Computed values

Crystal & Symmetry & Theory & Remark & Alloy formation enthalpy from the I4/m parent compounds Al2Se5 and Al2Te5 [meV per atom] \\
\hline
Al2Te4Se & I4/m & HSE & doubtful: it includes the strain energy of another functional's geometry & 97.16 \\